First-principles data

With LDA, we obtain for WLi2S4 [No. 82] a crystallographic density D_x of 3.73 g/cm³.